Simulation summary

r2SCAN meta-GGA predicts that Si3Ge (P-4m2) with a substitutional Te concentration of 3.8×10²⁰/cm³ (3.12% of Ge lattice sites) (ordered-alloy model without spin-orbit coupling, periodic arrangement of neutral dopant atoms, undoped bulk r2SCAN cell dimensions) (remark: not checked against measurements) has an unfolded spectral weight at the Fermi wave vector kF of 67 %, a Te contribution to the band at the Fermi level of 9.0 % and a contribution of the replaced host atom to the band at the Fermi surface before doping of 1.1 %.